DFT results

According to r²SCAN, Bi2PdZr6 (P-62m) has a shear modulus G of 59 GPa and a Young's modulus (Y) of 150 GPa.